Computed values

HSE06 predicts that triclinic Ga4Se2Te3S (P1, #1) (remark: doubtful: it includes the strain energy of another functional's geometry) has a formation energy referenced to the Imm2 phases of Ga2SeTe2 and Ga2SeS2 of 18.86 meV/atom.
PBEsol+DMFT predicts that FeNi2HgN (P4/mmm) has a long-time d-shell moment in the paramagnet (maximum over sites) of 2.152 μ_B and a maximum short-time (τ = 0) d-shell moment of 2.485 μ_B.
r²SCAN predicts that orthorhombic V5Si (Cmmm, #65) (at p = 3 GPa) has a cell parameter a of 4.056 angstrom, a length of lattice vector b of 12.22 angstrom, a length of lattice vector c of 3.105 angstrom, a mass density of 6.101 g/cc, a ⟨d_NN⟩ of 2.524 angstrom and a d_min(V–first shell) of 2.492 angstrom.
HSE06 predicts that tetragonal LuSF (P4/nmm, #129) has a calculated lowest direct band-gap energy E_dir of 2.339 eV.
PBEsol gives Mg7HgO8 (Pmmm) (remark: doubtful) a hole eff. mass (directional harmonic avg.) of 0.911 mₑ.
PBEsol predicts that tetragonal CaSn2S3 (I4/mmm, #139) ([100] axis strained uniaxially by +0.5%) has a length of lattice vector c of 17.21 angstrom, a mass density of 4.408 g/cc, a ⟨d_NN⟩ of 2.826 angstrom, a d_min(Ca–first shell) of 2.816 angstrom, a longest center-to-vertex distance in the Ca coordination polyhedron of 2.860 angstrom and an average strain perpendicular to the loading direction of -0.148 %.
r²SCAN gives Co2Pt8ZnCd (I4/mmm) a formation energy per atom of -0.22 eV/atom.
r²SCAN predicts that SrPbHf2O6 (Imm2) has an atomic volume of 13.7 Å^3/atom.
HSE03 predicts that K3ZnF6 (P-1) (+3% biaxial strain in the (001) plane, other dimensions held) has an E_strained − E_unstrained of 6.517 meV/atom and a mean in-plane stress σ_∥ (positive = tensile) of 1.847 GPa.
optB86b-vdW gives monoclinic LaAuSe2 (C2/m, #12) (-3% equibiaxial strain in (001), other strain components zero) an E_strained − E_unstrained of 17.51 meV/atom and a mean in-plane stress σ_∥ (positive = tensile) of -3.350 GPa.
r2SCAN+D3(BJ) gives orthorhombic Rb2CdO2 (Ibam, #72) an average electron effective mass of 0.36 mₑ.
HSE06 gives In2Ga2NSb3 (P3m1) (+2.4% shear strain between [11-20] and [0001]) a near-Fermi-level density of states (DOS, window half-width ≈ 0.2 eV) of 0.112 states/eV per atom, an E_strained − E_unstrained of 1.191 meV/atom and a tangential stress of 0.593 GPa.
HSE06 gives Ag2Ga2GeO6 (C2/m) (at 9 GPa) a lowest optical-branch frequency at the BZ center (negative for an imaginary mode) of 39.55 cm⁻¹.
r2SCAN+rVV10 gives SnCl2 (C2/m) a calculated bandgap energy of 2.25 eV. Experimentally, SnCl2 (Pnma) has a band gap of 3.9 eV.
PBEsol gives tetragonal NaLaGeO4 (P4/nmm, #129) (remark: without LO-TO splitting) a highest Γ-point phonon frequency of 826 cm⁻¹.
PBEsol+DMFT predicts that cubic Co4MnFe3 (Im-3m, #229) has a long-time d-shell moment in the paramagnet (maximum over sites) of 3.389 μ_B and a maximum short-time (τ = 0) d-shell moment of 3.584 μ_B.